Computed values

At the rev-vdW-DF2 level, SiTe [Cmc2_1] (+0.75% uniaxial strain along [001]) shows a CBM effective mass of 0.21 m₀.

According to GGA-PBEsol, BaEr2MnO5 [Immm] has a volume per atom of 13.5 Å^3/atom.

Experimentally, MnB2 (P6/mmm) has a saturation moment per atom of 0.19 μB (per Mn atom, corrected for Mn3B4 impurity). According to BLYP, AlB2-type MnB2 [P6/mmm] (remark: not the ground state) has a magnetization M of 0.67 μB per atom.

According to HSE, MgNa2SnS4 [I-4] (remark: doubtful: it relaxed to a cell whose proportions differ from the given one's by over 8%) has a CBM effective mass of 0.35 m₀.

At the rev-vdW-DF2 level, Sn2NbSe5S [Cm] shows an electronic DOS in a window of about ±0.2 eV centered on the Fermi energy of 0.224 states/eV per atom.

According to LDA, Ti2VNi3 [R-3m] has a ΔE_f of -0.32 eV atom⁻¹.

At the PET-OMAD-S (machine-learned potential) level, CaAu4In2 [I4/mmm] shows a lowest Γ-point phonon frequency excluding acoustic modes (imaginary reported as negative) of 36.93 1/cm.

According to MACE-MPA-0 (machine-learned potential), Ti2IrAl3 [Cmmm] (remark: without LO-TO splitting) has a maximum zone-center phonon frequency (no LO-TO splitting) of 313 1/cm.

According to PBEsol+DMFT, CdLa2MnO6 [R-3] has a largest local d moment surviving at long times in the paramagnet of 2.959 μB and a maximum short-time (τ = 0) d-shell moment of 3.161 μB.

According to MACE-MPA-0 (machine-learned potential), PbHOBr [P6_3mc] has a C44 of 10.75 GPa, a ν_H of 0.359, a speed of sound (longitudinal, polycrystalline) of 2.979 km/s, a speed of sound (shear waves, polycrystal) of 1.398 km/s and a θ_D^el of 169.6 K.

According to HSE, Ti2Sb [Pnma] (remark: doubtful: it includes the strain energy of another functional's geometry) has a ΔE_f of -0.54 eV atom⁻¹.

According to TASK, Hf2GeSiO8 [I-4] has a theoretical band-gap energy of 6.02 eV.

According to PET-OMAD-S (machine-learned potential), Pb3Zn4S7 [Cm] (remark: without LO-TO splitting) has a maximum zone-center phonon frequency (no LO-TO splitting) of 337 1/cm.

According to HSE, CsRbMgCrH6 [P3m1] (spins alternating (10-11) planes) has a theoretical band-gap energy of 2.19 eV.

At the LDA level, Au2SiO3 [P2_1/m] (remark: doubtful) shows a hole effective mass (harmonic mean over directions) of 1.289 m₀.

According to GGA-PBEsol, Ta8BP3 [P422] has a volume per atom of 14.8 Å^3/atom.